O-adsorbed Pt(111) (θ = 15.0 O/nm², initially adsorbate-free surface), removal of one surface atom as Pt(g), surface area of 0.80 nm² per cell
functional: r²SCAN+rVV10
remark: not checked against measurements; a rebuilt layer, which a real surface needn't reach; an upper bound; r2SCAN+rVV10's magnetism here may be an artefact
energy of removal at the most favourable site found, using surface ligands where any are needed: 6.87 eV

gaseous MnOF2, name: difluorooxomanganese
functional: ωB97M-V without VV10//ωB97X-D3(BJ)
μ: 0.09 D

V_O in a-In-Ga-Zn-O (In:Ga:Zn = 1:3:2), number of atoms: 168, sample index: 8
functional: DD-PBE0 + transition-state theory with r²SCAN prefactors
remark: a learned potential made the glass; not checked against measurements
log10 of the effective defect diffusivity in cm²/s at 100 °C, Fermi level at the conduction band minimum, including trapping at charge 0: -32.9
log10 of the effective defect diffusivity in cm²/s at 200 °C, Fermi level at the conduction band minimum, including trapping at charge 0: -26.0
log10 of the effective defect diffusivity in cm²/s at 300 °C, Fermi level at the conduction band minimum, including trapping at charge 0: -21.5
log10 of the effective defect diffusivity in cm²/s at 400 °C, Fermi level at the conduction band minimum, including trapping at charge 0: -18.4

the gas-phase dissociation CrCp⁻ → Cr⁻ + Cp
functional: ωB97M-V//ωB97X-D3(BJ)
remark: not checked against measurements
dissociation energy at 0 K: 2.74 eV

cubic GaP (gallium monophosphide) in #216, coherent twin boundary with (111) as the twin plane, twinned by rotation, not reflection, boundary recurring every 34 Å
functional: r²SCAN
remark: not checked against measurements
theoretical bandgap narrowing: 0.013 eV
VBM shift relative to the perfect crystal: 0.012 eV
conduction-band-edge shift with respect to the defect-free crystal, ΔE_CBM: -0.001 eV

InGaZnO4 in the amorphous phase, In atom (neighbours O at 2.04, 2.06, 2.06 and 2.09 Å; nearest metal In at 2.97 Å; 2.52 Å from the defect) at an O vacancy (charge +2; the missing O was bonded to 2 In and 1 Ga; nearest metals Ga at 2.1 Å, In at 2.5 Å, In at 2.5 Å, Ga at 2.6 Å and Ga at 3.3 Å)
functional: LAK on r²SCAN geometries
remark: such values missed their lab check, which had only other elements; a learned potential made the glass
¹¹⁵In quadrupolar coupling constant C_Q: -227 MHz
EFG asymmetry parameter η: 0.51

Y-substituted AlN in the rocksalt structure (Y cation-site fraction 16.7%), fully relaxed Al40Y8N48 supercell, one special quasi-random structure
functional: HSE06 on r²SCAN+rVV10 geometries
remark: the same calculation in r2SCAN+rVV10 missed its lab check
energy above the wurtzite phase: 361.1 meV per formula unit

Si0.5Ge0.5(100)-(2×1), with one H on each dimer atom, etch step (*Ge)2(*SiH)GeF + HF(g) → (*Ge)(*SiH)GeF2 + *GeH (HF breaking the Ge-Ge back bond), surface area of 1.22 nm² per cell
functional: HSE06-D3(BJ)//r²SCAN+rVV10
remark: not checked against measurements; one random arrangement of the alloy
E_ads before reaction (negative = bound): -0.48 eV
energy of the product relative to the separated reactants: 0.16 eV